Relaxed structures from a DFT study of an adlayer of cod on Al/Cu-terminated η2-CuAl(001) (axes b < c < a)

They can include metastable forms and reference structures, such as a clean host or a free molecule. Learned potentials proposed many of the starting structures, and made any amorphous part.

A slab (Al60C40Cu55H60), relaxed in rev-vdW-DF2 with the first 80 atoms held:
215
Lattice="11.861 0 0 -5.7262 10.3872 0 0 0 30" pbc="T T F"
Al 3.222 1.439 6
Cu 5.719 1.651 6.026
Al -0.295 3.516 6
Cu 2.202 3.728 6.026
Al 8.048 5.594 6
Cu -1.315 5.806 6.026
Al 4.531 7.671 6
Cu 7.028 7.883 6.026
Al 1.013 9.749 6
Cu 3.511 9.961 6.026
Al 8.217 1.863 6.053
Al 4.699 3.94 6.053
Al 1.182 6.018 6.053
Al -2.335 8.095 6.053
Al 6.008 10.173 6.053
Cu 1.074 1.818 7.314
Cu 9.417 3.895 7.314
Cu 5.9 5.973 7.314
Cu 2.382 8.05 7.314
Cu -1.135 10.128 7.314
Cu 10.333 1.429 7.399
Cu 6.815 3.507 7.399
Cu 3.298 5.584 7.399
Cu -0.219 7.662 7.399
Cu -3.737 9.739 7.399
Al 5.745 1.694 8.638
Al 2.228 3.772 8.638
Al -1.29 5.849 8.638
Al 7.054 7.926 8.638
Al 3.536 10.004 8.638
Al 2.954 0.985 8.86
Al -0.563 3.063 8.86
Al 7.78 5.14 8.86
Al 4.263 7.217 8.86
Al 0.745 9.295 8.86
Al 0.163 0.276 9.083
Al 8.507 2.353 9.083
Al 4.989 4.431 9.083
Al 1.472 6.508 9.083
Al -2.046 8.586 9.083
Cu 7.436 0.541 10.321
Cu 3.919 2.618 10.321
Cu 0.401 4.696 10.321
Cu -3.116 6.773 10.321
Cu 5.227 8.851 10.321
Cu 4.834 0.152 10.406
Cu 1.317 2.229 10.406
Cu -2.201 4.307 10.406
Cu 6.143 6.384 10.406
Cu 2.625 8.462 10.406
Al 9.552 0.107 11.668
Cu 0.189 0.319 11.694
Al 2.686 0.531 11.72
Al 6.035 2.185 11.668
Cu 8.532 2.397 11.694
Al -0.832 2.608 11.72
Al 2.517 4.262 11.668
Cu 5.015 4.474 11.694
Al 7.512 4.686 11.72
Al -1 6.34 11.668
Cu 1.497 6.551 11.694
Al 3.995 6.763 11.72
Al -4.518 8.417 11.668
Cu -2.02 8.629 11.694
Al 0.477 8.841 11.72
Cu 7.404 0.486 12.982
Cu 3.886 2.564 12.982
Cu 0.369 4.641 12.982
Cu -3.148 6.718 12.982
Cu 5.195 8.796 12.982
Cu 4.802 0.097 13.067
Cu 1.284 2.175 13.067
Cu -2.233 4.252 13.067
Cu 6.111 6.33 13.067
Cu 2.593 8.407 13.067
Al 0.214 0.362 14.305
Al 8.557 2.44 14.305
Al 5.04 4.517 14.305
Al 1.523 6.595 14.305
Al -1.995 8.672 14.305
Al 2.936 0.957 14.607
Al 5.755 1.731 14.593
Al -0.583 3.034 14.606
Al 2.237 3.809 14.593
Al 7.76 5.111 14.604
Al -1.279 5.888 14.593
Al 4.244 7.188 14.605
Al 7.065 7.966 14.592
Al 0.727 9.266 14.607
Al 3.547 10.042 14.592
Cu 10.251 1.276 16.122
Cu 6.732 3.353 16.12
Cu 3.214 5.432 16.122
Cu -0.303 7.511 16.125
Cu -3.82 9.588 16.125
Cu 7.705 1.036 16.183
Cu 4.187 3.114 16.184
Cu 0.67 5.194 16.184
Cu -2.846 7.272 16.184
Cu 5.497 9.348 16.183
Cu 7.883 5.292 16.949
Cu 3.054 1.139 16.956
Cu -0.461 3.215 16.953
Cu 4.365 7.369 16.951
Cu 0.846 9.447 16.955
Al 5.518 1.39 17.438
Al 2.001 3.471 17.439
Al -1.515 5.548 17.433
Al 6.829 7.621 17.429
Al 3.31 9.697 17.432
Al 0.549 0.882 17.536
Al 8.892 2.955 17.526
Al 5.373 5.03 17.526
Al 1.856 7.109 17.535
Al -1.66 9.191 17.541
H 2.332 0.862 19.341
H -1.181 2.935 19.32
H 7.156 4.992 19.323
H 3.63 7.061 19.342
C 5.098 0.808 19.382
C 1.352 1.379 19.412
C 1.569 2.893 19.382
C 9.699 3.449 19.397
C -1.953 4.963 19.372
C 6.18 5.514 19.397
C 6.399 7.028 19.367
C 2.658 7.593 19.411
C 2.89 9.105 19.373
H 0.113 9.155 19.351
C -0.86 9.683 19.419
H 7.205 1.162 19.58
H 3.67 3.253 19.597
H 0.143 5.339 19.603
H -3.363 7.409 19.59
H 4.997 9.472 19.574
H 4.169 1.31 19.694
H 0.635 3.386 19.688
H -2.893 5.448 19.672
H 5.461 7.517 19.67
H 1.961 9.604 19.684
H 2.659 4.6 20.048
H -0.881 6.679 20.042
H 9.71 0.417 20.061
C 6.281 1.409 20.133
H 6.2 2.505 20.058
C 2.742 3.506 20.14
C -0.791 5.586 20.138
C 7.565 7.645 20.132
H -4.39 8.74 20.052
C 4.071 9.708 20.128
H 8.726 1.831 20.374
H 5.185 3.911 20.376
H 1.645 6.004 20.395
H -1.862 8.089 20.404
H -5.351 10.155 20.393
C 0.606 0.814 20.618
C 8.96 2.875 20.602
C 5.432 4.952 20.604
C 1.899 7.044 20.618
C -1.618 9.132 20.625
H -0.367 1.319 20.697
H 7.988 3.382 20.691
H 4.468 5.473 20.689
H 0.938 7.573 20.694
H -2.584 9.652 20.698
H 6.984 0.001 21.59
C 6.56 1.015 21.605
H 3.475 2.137 21.62
C 3.014 3.136 21.62
H -0.039 4.235 21.624
C -0.522 5.223 21.622
H 8.293 6.259 21.593
C 7.838 7.26 21.607
H 4.766 8.285 21.57
C 4.35 9.302 21.595
H -1.133 2.678 21.842
H 2.361 0.598 21.873
H 7.192 4.715 21.851
H 3.64 6.768 21.883
H 0.124 8.873 21.891
C 1.291 0.806 22.012
H 7.359 1.673 21.968
C 9.655 2.862 21.991
H 3.785 3.825 21.986
C 6.123 4.927 21.995
H 0.231 5.93 21.991
C 2.577 7.019 22.015
H -3.247 7.941 21.976
C -0.94 9.117 22.023
H 5.155 9.951 21.96
C 5.443 1.053 22.593
H 9.274 1.997 22.558
C 1.889 3.14 22.6
H 5.719 4.072 22.562
C -1.649 5.199 22.601
H 2.141 6.186 22.59
C 6.72 7.257 22.595
H -1.372 8.284 22.602
C 3.239 9.339 22.588
H -4.838 10.344 22.587
C 1.122 2.063 22.805
C 9.466 4.106 22.799
C 5.959 6.176 22.8
C 2.449 8.282 22.806
C -1.074 10.383 22.808
H 5.296 1.966 23.177
H 1.717 4.045 23.191
H -1.837 6.096 23.199
H 6.547 8.16 23.189
H 3.094 10.252 23.174
H 8.668 4.119 23.548
H 3.859 0.055 23.561
H 0.325 2.097 23.555
H 5.165 6.204 23.554
H 1.659 8.34 23.562
